First-principles data

Zr0.83W0.17O2.17 glass by r2SCAN+rVV10 (remark: a learned potential made the glass; this method failed its lab check; its conductivities tend to be low) → vibrational thermal conductivity at 100 K in the Allen–Feldman model 0.441 W/(m K), vibrational thermal conductivity at 150 K in the Allen–Feldman model 0.621 W/(m K), vibrational thermal conductivity at 200 K in the Allen–Feldman model 0.750 W/(m K), vibrational thermal conductivity at 250 K in the Allen–Feldman model 0.842 W/(m K), vibrational thermal conductivity at 400 K in the Allen–Feldman model 0.989 W/(m K), vibrational thermal conductivity at 500 K in the Allen–Feldman model 1.04 W/(m K)
silicon calcium boron yttrium oxynitride glass (Ca/(Si+Ca+B+Y) = 0.23, B/(Si+Ca+B+Y) = 0.16, Y/(Si+Ca+B+Y) = 0.08, N/(N+O) = 0.39) by r2SCAN+rVV10 (remark: a learned potential made the glass) → isochoric specific heat capacity from harmonic phonons at 100 K 0.248 kJ/(kg K), isochoric specific heat capacity from harmonic phonons at 150 K 0.390 kJ/(kg K), isochoric specific heat capacity from harmonic phonons at 200 K 0.507 kJ/(kg K), isochoric specific heat capacity from harmonic phonons at 250 K 0.605 kJ/(kg K), isochoric specific heat capacity from harmonic phonons at 300 K 0.685 kJ/(kg K), isochoric specific heat capacity from harmonic phonons at 400 K 0.803 kJ/(kg K)
Hf0.67Lu0.18Ta0.09La0.06O1.93 glass by r2SCAN with HSE06's shift (remark: a learned potential made the glass) → computed Tauc-plot optical bandgap 5.314 eV, real part of the refractive index at 633 nm 2.079
Mg0.63Si0.37O1.37 glass by DFT-r2SCAN (remark: a learned potential made the glass) → ΔE_form -2.920 eV/atom
amorphous Si55Y38Al7 oxide by DFT-r2SCAN (remark: a learned potential made the glass) → ΔE_form -3.270 eV/atom
Ta0.63Ga0.37O2.13 glass by r2SCAN+rVV10 (remark: a learned potential made the glass) → isochoric specific heat capacity from harmonic phonons at 100 K 0.143 kJ/(kg K), isochoric specific heat capacity from harmonic phonons at 150 K 0.210 kJ/(kg K), isochoric specific heat capacity from harmonic phonons at 200 K 0.261 kJ/(kg K), isochoric specific heat capacity from harmonic phonons at 250 K 0.300 kJ/(kg K), isochoric specific heat capacity from harmonic phonons at 300 K 0.330 kJ/(kg K), isochoric specific heat capacity from harmonic phonons at 400 K 0.370 kJ/(kg K)
Zn0.3Sn0.27Al0.22Ga0.21O1.48 glass by r2SCAN with HSE06's shift (remark: a learned potential made the glass) → real part of the refractive index at 633 nm 1.923
O-La-Si glass (18.2 at.% La and 18.2 at.% Si, balance O), tantalum atom occupying a lanthanum site (Ta_La), mean of the individual site values by DFT-HSE06 (remark: this method failed its lab check; a learned potential made the glass) → (+2/+1) thermodynamic transition level above the valence band edge 3.97 eV, (+2/+1) thermodynamic transition level below the conduction band edge 1.87 eV, (+1/0) thermodynamic transition level above the valence band edge 4.62 eV, (+1/0) thermodynamic transition level below the conduction band edge 1.21 eV, (0/−1) thermodynamic transition level above the valence band edge 4.84 eV, (0/−1) thermodynamic transition level below the conduction band edge 1.00 eV